First-principles data

[r2SCAN] La2Zn2Al3 in P21/m: near-Fermi-level density of states (DOS, window half-width ≈ 0.4 eV) = 0.504 states/eV per atom
[r2SCAN+SOC] MgScZr2(110) surface in P4mm, 4.5 Å thick film (remark: doubtful: it includes the strain energy of another functional's geometry): surface energy per unit area = 1.30 J/m^2
[B1WC] VMoO5 in P4/n, F incorporated on the O sublattice (1-fold site), 5% F doping: calculated width of the largest electronic gap close to E_F = 1.910 eV, calculated highest occupied to lowest unoccupied eigenvalue gap = 1.910 eV, total magnetic moment per cell = 5 μ_B, largest single-site spin moment (m_max) = 1.772 μ_B; vs experiment: undoped VMoO5 (P4/n): optical gap = 0.9 eV (direct allowed plot, lower of two edges, photoacoustic spectroscopy)
[r2SCAN+SOC] Sr2Pt2In(010) surface in C2/c, 8.9 Å thick film: near-Fermi-level density of states (DOS, window half-width ≈ 0.2 eV) = 0.442 states/eV per atom
[PBEsol] Hf4Nb2TiC7 in Imm2: near-Fermi-level density of states (DOS, window half-width ≈ 0.4 eV) = 0.253 states/eV per atom
[r2SCAN] Ni5GaSe8 in I-4m2, neutral Se-site vacancy (next to 4 Ni), 28-atom cell, chemical potentials of the pure elements: formation energy = 1.83 eV
[r2SCAN] Ag2HgGeSSe3(010) surface in Cm, 8.3 Å thick film: surface energy per unit area = 0.29 J/m^2
[r2SCAN] Sn4S3Se3Te2 in Pm, neutral Sn-site vacancy (next to 2 S and 4 Se), 24-atom cell, chemical potentials of the pure elements (remark: doubtful: it includes the strain energy of another functional's geometry): formation energy = 3.35 eV
[PBEsol] TiNi4Cu3 in I4/mmm, (100) surface, 7.3 Å film: work function Φ = 4.64 eV
[PBEsol] Ti6Ni2N in C2/m: calculated band-gap energy = 0.00 eV
[r2SCAN+D3(BJ)] WMo2ReSe8 in Pm, 2D form, 3 monolayers: near-Fermi-level density of states (DOS, window half-width ≈ 0.2 eV) = 0.426 states/eV per atom
[HISS] Co2AsO4Cl in P21/m, Ge incorporated on the As sublattice, 1 out of 4 (remark: doubtful): calculated width of the largest electronic gap close to E_F = 2.062 eV
[HSE06] Zr3Ir2AuAl3 in P-62m: near-Fermi-level density of states (DOS, window half-width ≈ 0.2 eV) = 0.155 states/eV per atom
[SOGGA] LaNiCuSi2, (100) surface slab, ca. 8 Å thick, in the ordered crystal's own setting: work function Φ = 3.86 eV
[r2SCAN+SOC] SrPdP in P213: near-Fermi-level density of states (DOS, window half-width ≈ 0.4 eV) = 0.373 states/eV per atom
[mBJ] hexagonal YH3O3 in P63/m, Sr substituting for Y, 1 in 4: total magnetic moment per cell = 1 μ_B, largest single-site spin moment (m_max) = 0.132 μ_B